First-principles data

r2SCAN+rVV10 run on amorphous HfO2 with 6.7 OH/nm², reaction [C6H6N]* + HfCp(OMe)3 → OMe* + [C6H6N]Hf(C5H5)(OMe)2 (HfCp(OMe)3 = (cyclopentadienyl)trimethoxohafnium) at a full inhibitor layer of aniline (bound by aniline + OH* → C6H6N* + H2O; 4.2 per nm²), 1.19 nm² periodic slab model (remark: one patch of a glass that a learned potential made) finished: q_Bader of the reacting N atom at the transition state = -1.31 e, q_Bader of the reacting O atom at the transition state = -1.23 e
optB88-vdW//r2SCAN+rVV10 run on pristine Ru(0001), tetrakis(dimethylamido)hafnium adsorbed on a full inhibitor layer of CF3C2H4SH (bound by CF3C2H4SH → C3H4SF3* + ½ H2; 5.7 per nm²), 1.57 nm² periodic slab model (remark: not checked against measurements) finished: energy of molecular adsorption, with negative values meaning bound = -0.73 eV
transition-state theory on optB88-vdW//r2SCAN+rVV10 run on clean (100) surface of TiN, reaction [C7H8N]* + MoO2Cl2 → Cl* + [C7H8N]MoO2Cl at a full inhibitor layer of p-toluidine (bound by toluidine → C7H8N* + ½ H2; 5.6 per nm²), less one molecule per cell,, 1.78 nm² surface unit cell, gas-phase pressure of 10 Pa (remark: not checked against measurements; from a constrained structure, not a true saddle; in the adsorbed product the ligand only bridges to the surface; the top may be a constrained point on the way into the layer; with estimated vibrations) finished: log10(r_net / s⁻¹) per site at 250 °C, competing reactions neglected = -15.9, log10(r_net / s⁻¹) per site at 400 °C, competing reactions neglected = -12.7, log10(r_net / s⁻¹) per site at 550 °C, competing reactions neglected = -10.7
ωB97M-V//r2SCAN+rVV10 run on α-cristobalite SiO2(101) with 4.9 OCH3 per nm², reaction OMe* + RuO4 → RuO4(OMe)* (bound by one of its O in the place of that OMe), 1.63 nm² cell (remark: r2SCAN+rVV10 missed its lab check on barriers) finished: activation energy from the adsorbed state = 1.53 eV, transition-state energy referenced to the reactants at infinite separation = 1.05 eV
transition-state theory on rev-vdW-DF2//r2SCAN+rVV10 run on pristine Cu(111), reaction Ru(C6H6)(chd) → C12H13Ru* + H* (by C-H scission; Ru(C6H6)(chd) = (benzene)(1,3-cyclohexadiene)ruthenium) at a full inhibitor layer of butanethiol (bound by BuSH → C4H9S* + ½ H2; 6.1 per nm²), 1.48 nm² surface unit cell, gas-phase pressure of 10 Pa (remark: not checked against measurements; a surface atom is drawn up, over an unknown barrier; from a constrained structure, not a true saddle; with estimated vibrations) finished: activation energy of the reaction from the adsorbed state, from the local Arrhenius slope at 250 °C = 4.37 eV, common logarithm of the forward reaction rate coefficient (per second, from the adsorbed state) at 250 °C = -28.6, log10 of the fraction of impinging molecules that react at 250 °C = -44.3
transition-state theory on optB88-vdW//r2SCAN+rVV10 run on pristine W(110), reaction Hf(MeCp)2Me2 → C14H19Hf* + H* (by C-H scission; Hf(MeCp)2Me2 = dimethylbis(methylcyclopentadienyl)hafnium) at a full inhibitor layer of aniline (bound by aniline → C6H6N* + ½ H2; 2.7 per nm²), 1.48 nm² surface unit cell, gas-phase pressure of 10 Pa (remark: not checked against measurements; assumes that the H is carried off; with estimated vibrations) finished: log10(r_net / s⁻¹) per site at 150 °C, competing reactions neglected = -5.7, log10(r_net / s⁻¹) per site at 250 °C, competing reactions neglected = -5.2, log10(r_net / s⁻¹) per site at 350 °C, competing reactions neglected = -4.9